Computed values

## Mn₂Pd₇Au₂ (space group Imm2)
r²SCAN results
abs(m_spin) on Mn (SOC): 4.10 μB

## La₄Ni₂Ga₅ (space group P2/m)
r²SCAN results
interband ε2 at 0.5 eV: 77
interband ε2 at 0.75 eV: 51
interband ε2 at 1 eV: 36
interband ε2 at 1.25 eV: 28
interband ε2 at 1.5 eV: 25
interband ε2 at 2 eV: 22

## Sr₃PtAl₃Ge₂ (space group P-62m)
r²SCAN results
atomic volume: 23 Å³ per atom

## HfTiZnN (space group Cmcm)
r²SCAN results
bulk elastic modulus: 169 GPa